Relaxed structures from a DFT study of the reaction Me* → CH2* + H* (ligand's decomposition on a metal; following CH4 → Me* + H) on bare Pt(111)

They can include metastable forms and reference structures, such as a clean host or a free molecule. Learned potentials proposed many of the starting structures, and made any amorphous part.

A slab (CH3Pt64), relaxed in r2SCAN+rVV10 with the first 32 atoms held:
68
Lattice="11.1024 0 0 -5.5512 9.615 0 0 0 22.5" pbc="T T F"
Pt 0 1.603 6
Pt 2.776 1.603 6
Pt 5.551 1.603 6
Pt 8.327 1.603 6
Pt -1.388 4.006 6
Pt 1.388 4.006 6
Pt 4.163 4.006 6
Pt 6.939 4.006 6
Pt -2.776 6.41 6
Pt 0 6.41 6
Pt 2.776 6.41 6
Pt 5.551 6.41 6
Pt -4.163 8.814 6
Pt -1.388 8.814 6
Pt 1.388 8.814 6
Pt 4.163 8.814 6
Pt 1.388 0.801 8.266
Pt 4.163 0.801 8.266
Pt 6.939 0.801 8.266
Pt 9.715 0.801 8.266
Pt 0 3.205 8.266
Pt 2.776 3.205 8.266
Pt 5.551 3.205 8.266
Pt 8.327 3.205 8.266
Pt -1.388 5.609 8.266
Pt 1.388 5.609 8.266
Pt 4.163 5.609 8.266
Pt 6.939 5.609 8.266
Pt -2.776 8.012 8.266
Pt 0 8.012 8.266
Pt 2.776 8.012 8.266
Pt 5.551 8.012 8.266
Pt 2.777 0 10.507
Pt 5.554 0.006 10.505
Pt 8.324 0.006 10.505
Pt 11.101 0 10.507
Pt -1.389 2.404 10.508
Pt 1.388 2.406 10.507
Pt 4.164 2.405 10.508
Pt 6.939 2.425 10.542
Pt -0.006 4.808 10.504
Pt 2.782 4.808 10.505
Pt 5.569 4.798 10.541
Pt 8.309 4.798 10.541
Pt -4.163 7.211 10.508
Pt -1.391 7.207 10.505
Pt 1.388 7.212 10.506
Pt 4.166 7.207 10.504
Pt 0 1.604 12.787
Pt 2.775 1.604 12.787
Pt 5.549 1.596 12.784
Pt 8.327 1.597 12.787
Pt -1.38 4.01 12.783
Pt 1.389 4.009 12.786
Pt 4.157 4.012 12.786
Pt -2.77 6.415 12.786
Pt 0.002 6.413 12.787
Pt 2.774 6.414 12.787
Pt 5.546 6.417 12.783
Pt -4.163 8.816 12.787
Pt -1.389 8.815 12.786
Pt 1.387 8.813 12.788
Pt 4.163 8.816 12.786
Pt 6.939 4.008 12.989
C 6.938 4.009 15.043
H 6.47 3.084 15.381
H 7.973 4.066 15.381
H 6.37 4.876 15.38

A slab (CH3Pt64), relaxed in r2SCAN+rVV10 with the first 32 atoms held:
68
Lattice="11.1024 0 0 -5.5512 9.615 0 0 0 22.5" pbc="T T F"
Pt 0 1.602 6
Pt 2.776 1.602 6
Pt 5.551 1.602 6
Pt 8.327 1.602 6
Pt -1.388 4.006 6
Pt 1.388 4.006 6
Pt 4.163 4.006 6
Pt 6.939 4.006 6
Pt -2.776 6.41 6
Pt 0 6.41 6
Pt 2.776 6.41 6
Pt 5.551 6.41 6
Pt -4.163 8.814 6
Pt -1.388 8.814 6
Pt 1.388 8.814 6
Pt 4.163 8.814 6
Pt 1.388 0.801 8.266
Pt 4.163 0.801 8.266
Pt 6.939 0.801 8.266
Pt 9.715 0.801 8.266
Pt 0 3.205 8.266
Pt 2.776 3.205 8.266
Pt 5.551 3.205 8.266
Pt 8.327 3.205 8.266
Pt -1.388 5.609 8.266
Pt 1.388 5.609 8.266
Pt 4.163 5.609 8.266
Pt 6.939 5.609 8.266
Pt -2.776 8.012 8.266
Pt 0 8.012 8.266
Pt 2.776 8.012 8.266
Pt 5.551 8.012 8.266
Pt 5.554 0.005 10.504
Pt 8.324 0.005 10.504
Pt -1.389 2.404 10.507
Pt 1.388 2.405 10.507
Pt 4.164 2.404 10.507
Pt 6.939 2.424 10.541
Pt -0.006 4.808 10.504
Pt 2.781 4.808 10.505
Pt 5.569 4.797 10.541
Pt 8.309 4.797 10.541
Pt -4.164 7.21 10.508
Pt -1.391 7.206 10.504
Pt 1.388 7.211 10.506
Pt 4.166 7.206 10.505
Pt -2.774 9.614 10.507
Pt 5.55 9.614 10.507
Pt 0 1.602 12.785
Pt 2.775 1.602 12.785
Pt 5.55 1.595 12.783
Pt 8.328 1.595 12.783
Pt -1.381 4.008 12.783
Pt 1.388 4.006 12.785
Pt 4.156 4.009 12.784
Pt -2.77 6.414 12.784
Pt 0.002 6.411 12.787
Pt 2.773 6.411 12.788
Pt 5.545 6.414 12.784
Pt -4.164 8.813 12.786
Pt -1.388 8.814 12.785
Pt 1.388 8.811 12.787
Pt 4.163 8.813 12.785
Pt 6.939 4.006 12.986
C 6.939 4.005 15.041
H 6.958 2.969 15.377
H 6.032 4.507 15.378
H 7.828 4.539 15.377

A slab (CH3Pt64), relaxed in r2SCAN+rVV10 with the first 32 atoms held:
68
Lattice="11.1024 0 0 -5.5512 9.615 0 0 0 22.5" pbc="T T F"
Pt 0 1.603 6
Pt 2.776 1.603 6
Pt 5.551 1.603 6
Pt 8.327 1.603 6
Pt -1.388 4.006 6
Pt 1.388 4.006 6
Pt 4.163 4.006 6
Pt 6.939 4.006 6
Pt -2.776 6.41 6
Pt 0 6.41 6
Pt 2.776 6.41 6
Pt 5.551 6.41 6
Pt -4.163 8.814 6
Pt -1.388 8.814 6
Pt 1.388 8.814 6
Pt 4.163 8.814 6
Pt 1.388 0.801 8.266
Pt 4.163 0.801 8.266
Pt 6.939 0.801 8.266
Pt 9.715 0.801 8.266
Pt 0 3.205 8.266
Pt 2.776 3.205 8.266
Pt 5.551 3.205 8.266
Pt 8.327 3.205 8.266
Pt -1.388 5.609 8.266
Pt 1.388 5.609 8.266
Pt 4.163 5.609 8.266
Pt 6.939 5.609 8.266
Pt -2.776 8.012 8.266
Pt 0 8.012 8.266
Pt 2.776 8.012 8.266
Pt 5.551 8.012 8.266
Pt 2.777 -0.001 10.507
Pt 5.554 0.005 10.505
Pt 8.324 0.005 10.505
Pt 11.101 -0.001 10.507
Pt 1.388 2.405 10.507
Pt 4.165 2.404 10.508
Pt 6.939 2.424 10.542
Pt 9.713 2.404 10.508
Pt -0.006 4.808 10.505
Pt 2.782 4.808 10.505
Pt 5.569 4.798 10.541
Pt 8.309 4.797 10.541
Pt -4.163 7.21 10.508
Pt -1.39 7.206 10.505
Pt 1.388 7.212 10.506
Pt 4.166 7.206 10.505
Pt 0 1.602 12.786
Pt 2.775 1.603 12.786
Pt 5.549 1.595 12.785
Pt 8.327 1.595 12.785
Pt -1.381 4.008 12.784
Pt 1.388 4.007 12.785
Pt 4.157 4.01 12.784
Pt -2.769 6.414 12.784
Pt 0.002 6.411 12.788
Pt 2.774 6.412 12.787
Pt 5.546 6.415 12.784
Pt -4.163 8.814 12.786
Pt -1.388 8.814 12.786
Pt 1.387 8.812 12.788
Pt 4.163 8.814 12.786
Pt 6.939 4.006 12.988
C 6.94 4.007 15.043
H 6.93 2.97 15.38
H 6.047 4.533 15.38
H 7.842 4.517 15.38

A slab (CH3Pt64), relaxed in r2SCAN+rVV10 with the first 32 atoms held:
68
Lattice="11.1024 0 0 -5.5512 9.615 0 0 0 22.5" pbc="T T F"
Pt 0 1.603 6
Pt 2.776 1.603 6
Pt 5.551 1.603 6
Pt 8.327 1.603 6
Pt -1.388 4.006 6
Pt 1.388 4.006 6
Pt 4.163 4.006 6
Pt 6.939 4.006 6
Pt -2.776 6.41 6
Pt 0 6.41 6
Pt 2.776 6.41 6
Pt 5.551 6.41 6
Pt -4.163 8.814 6
Pt -1.388 8.814 6
Pt 1.388 8.814 6
Pt 4.163 8.814 6
Pt 1.388 0.801 8.266
Pt 4.163 0.801 8.266
Pt 6.939 0.801 8.266
Pt 9.715 0.801 8.266
Pt 0 3.205 8.266
Pt 2.776 3.205 8.266
Pt 5.551 3.205 8.266
Pt 8.327 3.205 8.266
Pt -1.388 5.609 8.266
Pt 1.388 5.609 8.266
Pt 4.163 5.609 8.266
Pt 6.939 5.609 8.266
Pt -2.776 8.012 8.266
Pt 0 8.012 8.266
Pt 2.776 8.012 8.266
Pt 5.551 8.012 8.266
Pt 2.776 0.007 10.506
Pt 5.553 0.005 10.503
Pt 11.095 0.001 10.503
Pt -1.389 2.417 10.529
Pt 1.386 2.406 10.509
Pt 4.163 2.42 10.534
Pt 6.932 2.416 10.535
Pt -0.031 4.791 10.546
Pt 2.788 4.79 10.533
Pt 8.314 4.796 10.539
Pt -1.387 7.212 10.499
Pt 1.386 7.19 10.499
Pt 4.163 7.194 10.501
Pt 6.929 7.206 10.498
Pt 2.772 9.609 10.486
Pt 5.564 4.78 10.576
Pt 8.322 1.526 12.746
Pt 0 1.591 12.788
Pt 2.769 1.605 12.789
Pt 5.541 1.577 12.793
Pt 1.356 4.008 12.792
Pt 0 6.419 12.794
Pt 2.765 6.401 12.786
Pt 5.546 6.419 12.79
Pt -2.779 6.479 12.758
Pt -4.173 8.825 12.787
Pt -1.39 8.822 12.79
Pt 1.381 8.795 12.785
Pt 4.162 8.795 12.782
Pt 4.178 4 12.93
Pt -1.408 4.019 12.954
Pt 6.955 4.019 12.965
C 8.331 3.944 14.455
H 4.098 4 14.471
H 8.333 3.021 15.039
H -2.769 4.84 15.08

A slab (CH3Pt64), relaxed in r2SCAN+rVV10 with the first 32 atoms held:
68
Lattice="11.1024 0 0 -5.5512 9.615 0 0 0 22.5" pbc="T T F"
Pt 0 1.603 6
Pt 2.776 1.603 6
Pt 5.551 1.603 6
Pt 8.327 1.603 6
Pt -1.388 4.006 6
Pt 1.388 4.006 6
Pt 4.163 4.006 6
Pt 6.939 4.006 6
Pt -2.776 6.41 6
Pt 0 6.41 6
Pt 2.776 6.41 6
Pt 5.551 6.41 6
Pt -4.163 8.814 6
Pt -1.388 8.814 6
Pt 1.388 8.814 6
Pt 4.163 8.814 6
Pt 1.388 0.801 8.266
Pt 4.163 0.801 8.266
Pt 6.939 0.801 8.266
Pt 9.715 0.801 8.266
Pt 0 3.205 8.266
Pt 2.776 3.205 8.266
Pt 5.551 3.205 8.266
Pt 8.327 3.205 8.266
Pt -1.388 5.609 8.266
Pt 1.388 5.609 8.266
Pt 4.163 5.609 8.266
Pt 6.939 5.609 8.266
Pt -2.776 8.012 8.266
Pt 0 8.012 8.266
Pt 2.776 8.012 8.266
Pt 5.551 8.012 8.266
Pt 2.774 0.006 10.506
Pt 5.555 0.017 10.512
Pt 11.095 0.005 10.505
Pt -1.388 2.42 10.528
Pt 1.385 2.41 10.507
Pt 4.167 2.411 10.526
Pt 6.933 2.419 10.544
Pt -0.032 4.796 10.546
Pt 2.783 4.794 10.519
Pt 8.319 4.796 10.548
Pt -1.385 7.217 10.499
Pt 1.384 7.198 10.498
Pt 4.163 7.198 10.498
Pt 6.934 7.214 10.498
Pt 2.773 9.612 10.485
Pt 5.58 4.792 10.568
Pt 8.341 1.527 12.745
Pt 0 1.598 12.796
Pt 2.748 1.61 12.788
Pt 5.543 1.562 12.835
Pt 1.361 4.017 12.798
Pt 4.136 4.037 12.843
Pt 0.004 6.43 12.794
Pt 2.769 6.41 12.788
Pt -2.777 6.489 12.76
Pt 5.539 6.455 12.791
Pt -4.17 8.835 12.793
Pt -1.391 8.829 12.789
Pt 1.382 8.8 12.786
Pt 4.16 8.805 12.788
Pt -1.385 4.028 12.958
Pt 6.994 4.062 12.994
H 5.483 3.155 13.728
C 8.392 3.963 14.479
H 8.378 3.04 15.061
H -2.691 4.858 15.105

A slab (CH3Pt64), relaxed in r2SCAN+rVV10 with the first 32 atoms held:
68
Lattice="11.1024 0 0 -5.5512 9.615 0 0 0 22.5" pbc="T T F"
Pt 0 1.603 6
Pt 2.776 1.603 6
Pt 5.551 1.603 6
Pt 8.327 1.603 6
Pt -1.388 4.006 6
Pt 1.388 4.006 6
Pt 4.163 4.006 6
Pt 6.939 4.006 6
Pt -2.776 6.41 6
Pt 0 6.41 6
Pt 2.776 6.41 6
Pt 5.551 6.41 6
Pt -4.163 8.814 6
Pt -1.388 8.814 6
Pt 1.388 8.814 6
Pt 4.163 8.814 6
Pt 1.388 0.801 8.266
Pt 4.163 0.801 8.266
Pt 6.939 0.801 8.266
Pt 9.715 0.801 8.266
Pt 0 3.205 8.266
Pt 2.776 3.205 8.266
Pt 5.551 3.205 8.266
Pt 8.327 3.205 8.266
Pt -1.388 5.609 8.266
Pt 1.388 5.609 8.266
Pt 4.163 5.609 8.266
Pt 6.939 5.609 8.266
Pt -2.776 8.012 8.266
Pt 0 8.012 8.266
Pt 2.776 8.012 8.266
Pt 5.551 8.012 8.266
Pt 2.784 -0.001 10.526
Pt -1.382 2.404 10.498
Pt 1.403 2.399 10.512
Pt 4.172 2.392 10.543
Pt 6.924 2.402 10.547
Pt -0.014 4.811 10.498
Pt 2.771 4.808 10.485
Pt 5.565 4.8 10.528
Pt 8.3 4.785 10.546
Pt -4.16 7.206 10.507
Pt -1.397 7.225 10.519
Pt 1.375 7.217 10.498
Pt 4.164 7.203 10.505
Pt -5.547 9.612 10.506
Pt 2.774 9.609 10.498
Pt 5.551 0.033 10.568
Pt 4.104 4.056 12.744
Pt 0.01 1.594 12.789
Pt 2.735 1.617 12.834
Pt 8.393 1.563 12.759
Pt -1.37 4.001 12.794
Pt 1.373 4.009 12.786
Pt -2.783 6.382 12.798
Pt -0.005 6.405 12.789
Pt 2.765 6.412 12.788
Pt 5.545 6.413 12.795
Pt -4.173 8.788 12.787
Pt -1.377 8.774 12.843
Pt 1.419 8.781 12.79
Pt 4.177 8.799 12.792
Pt 5.625 1.622 12.993
Pt 6.958 3.998 12.957
H 4.089 0.764 13.727
C 6.236 2.884 14.478
H 7.02 2.454 15.105
H 5.429 3.334 15.059

A slab (CH3Pt64), relaxed in r2SCAN+rVV10 with the first 32 atoms held:
68
Lattice="11.1024 0 0 -5.5512 9.615 0 0 0 22.5" pbc="T T F"
Pt 0 1.602 6
Pt 2.776 1.602 6
Pt 5.551 1.602 6
Pt 8.327 1.602 6
Pt -1.388 4.006 6
Pt 1.388 4.006 6
Pt 4.163 4.006 6
Pt 6.939 4.006 6
Pt -2.776 6.41 6
Pt 0 6.41 6
Pt 2.776 6.41 6
Pt 5.551 6.41 6
Pt -4.163 8.814 6
Pt -1.388 8.814 6
Pt 1.388 8.814 6
Pt 4.163 8.814 6
Pt 1.388 0.801 8.266
Pt 4.163 0.801 8.266
Pt 6.939 0.801 8.266
Pt 9.715 0.801 8.266
Pt 0 3.205 8.266
Pt 2.776 3.205 8.266
Pt 5.551 3.205 8.266
Pt 8.327 3.205 8.266
Pt -1.388 5.609 8.266
Pt 1.388 5.609 8.266
Pt 4.163 5.609 8.266
Pt 6.939 5.609 8.266
Pt -2.776 8.012 8.266
Pt 0 8.012 8.266
Pt 2.776 8.012 8.266
Pt 5.551 8.012 8.266
Pt 2.783 0 10.521
Pt 8.322 0.005 10.501
Pt -1.387 2.408 10.505
Pt 1.39 2.407 10.506
Pt 4.163 2.419 10.528
Pt 6.945 2.42 10.526
Pt 0.001 4.798 10.51
Pt 2.809 4.796 10.548
Pt 5.554 4.8 10.539
Pt -4.154 7.217 10.517
Pt -1.392 7.198 10.517
Pt 1.39 7.199 10.498
Pt 4.159 7.217 10.497
Pt -5.54 9.613 10.515
Pt -0.009 9.606 10.493
Pt 8.298 4.807 10.554
Pt 5.562 1.544 12.745
Pt 0 1.629 12.791
Pt 2.774 1.624 12.788
Pt 8.338 1.598 12.791
Pt -1.404 4.006 12.795
Pt 1.414 4.012 12.799
Pt -2.763 6.381 12.839
Pt 0.026 6.389 12.785
Pt 2.771 6.427 12.797
Pt 5.532 6.474 12.753
Pt -1.349 8.824 12.828
Pt 1.399 8.805 12.785
Pt 4.158 8.835 12.79
Pt -4.195 8.857 12.834
Pt 4.18 4.029 12.961
Pt 6.926 4.019 12.961
H -2.777 8.02 13.689
C 5.552 3.95 14.454
H 5.549 3.029 15.04
H 5.556 4.847 15.077
